At the r2SCAN level, MnAu3 [Pmmn] shows a nearest neighbours (Au–Au) of 2.83 Å and a nearest neighbours (Mn–Au) of 2.85 Å.